Calculations on the (100) face of YCo₂Si₂ [I4/mmm] (film 5.7 angstroms in thickness) with vdW-DF3-opt2 yield a work function φ of 4.40 eV.
Calculations on the (110) face of V₄MoPt₅ [P4/mmm] (film 5.7 angstroms in thickness) with PBEsol yield a γ_surf of 2.97 J/m².
With PBEsol, we obtain for TiSnS₃Se [Imm2] a density of states within about 0.4 eV of the Fermi energy of 0.271 states/eV per atom, a Voigt–Reuss–Hill shear modulus of 21.23 GPa, an isotropic Young's modulus in the Voigt–Reuss–Hill (VRH) scheme of 53.87 GPa, a Poisson's ratio νH in the Hill approximation of 0.269, a speed of sound (longitudinal, polycrystalline) of 3.973 km s⁻¹ and a polycrystalline transverse sound velocity of 2.235 km s⁻¹.
With LDA, we obtain for the (112̄0) face of CoPdNi₃ [R3m] (film 6.3 angstroms in thickness) a density of states within about 0.2 eV of the Fermi energy of 1.552 states/eV per atom, a spin polarisation in the vicinity of the Fermi level of -74.05 % and a maximum atom-resolved spin moment of 1.898 μ_B.
With PBEsol, we obtain for HfZr2N [Immm] a lowest zone-centre optic mode frequency (negative when imaginary) of 129.4 cm-1.
With PBEsol, we obtain for Hg substituting for Al (next to 6 Al, 3 Ta and 3 Ti) in Ti3Ta2Al2C3 [R3m] (1 in 8) a density of states within about 0.4 eV of the Fermi energy of 0.355 states/eV per atom.
With r2SCAN+D3(BJ), we obtain for the (100) face of ordered Mg₀.₂₅Cd₀.₂₅Zn₀.₅O [I4̄m2] (film 4.4 angstroms in thickness) an electron affinity (EA) of 3.60 eV.
With WC, we obtain for Ti3W [Cmcm] a calculated bandgap energy of 0.00 eV.